First-principles data

[r2SCAN ΔSCF on r2SCAN+rVV10 geometries] hydroxylated (0001) slab of wurtzite ZnO (bridging OH: 5.6 nm⁻²), surface O atom (bonded to 2 H and Zn; donating 2 H bonds to O; 0.6 Å above the adsorbate-free surface's top heavy atom) beside reacted EtOH (split into C2H5O (on Zn) and H (on O)), adsorption density 0.92 nm⁻² (remark: the slab has an unscreened polarization field; other products may be lower): ΔBE_final(O 1s) vs. substrate peak = 1.63 eV